Simulation summary

[HSE] Si vacancy near the Si4O5N2/Si(001) interface, 2.1 Å deep on the Si side of interface 1, 4 Si bonds at the site (remark: one site in one model; this method missed its lab check): isotropic hyperfine coupling constant A_iso of the 29Si nucleus with the most spin density, charge state -1 = -475.2 MHz
[HSE] a Ge vacancy near the interface of SiO2 on Si0.5Ge0.5(001) strained to Si, 4.9 Å into the Si0.5Ge0.5 from interface 2, at a site bonded to 2 Ge + 2 Si (remark: one site in one model; this method missed its lab check): isotropic hyperfine coupling constant A_iso of the 29Si nucleus with the most spin density, charge state -1 = -415.0 MHz